DFT results

Within rev-vdW-DF2, HCOO adsorbed on the Ru(10-15) surface with 1.8 preadsorbed Cp ligands per nm² (1.69 nm² of surface per periodic cell) (remark: this method missed its lab check on clean surfaces; the clean surface's cell may differ in width) is found to have a ΔE_ads relative to the clean surface (positive = weaker adsorption) of -0.16 eV.
MoCl5 adsorbed on the Mo(321) surface precovered with 16.2 × 10^14 B atoms/cm² (1.11 nm² of surface per periodic cell) was studied in r²SCAN+rVV10//rev-vdW-DF2 (remark: the same calculation in rev-vdW-DF2 missed its lab check on clean surfaces; it may split as it lands; an adsorbed state may be short-lived; the search may have missed a lower arrangement of the layer; the clean surface was searched harder than the layer), where its ΔE_ads relative to the clean surface (positive = weaker adsorption) equals 3.35 eV.
Within RPBE//rev-vdW-DF2, N2O adsorbed on Rh(111) precovered with 9.9 O per nm² (1.01 nm² cell) (remark: the same calculation in rev-vdW-DF2 missed its lab check on clean surfaces; the search may have missed a lower arrangement of the layer; it binds differently on the clean surface) is found to have a ΔE_ads relative to the clean surface (positive = weaker adsorption) of -0.11 eV.
CH3CH(CH3)OH on Ir(111) precovered with C5HF6O2 (hfac) at 1.9 per nm² (1.61 nm² cell, hfac: hexafluoroacetylacetonate) was studied in r²SCAN+rVV10//rev-vdW-DF2 (remark: the same calculation in rev-vdW-DF2 missed its lab check on clean surfaces; the clean surface's cell may differ in width), where its ΔE_ads relative to the clean surface (positive = weaker adsorption) equals -0.29 eV.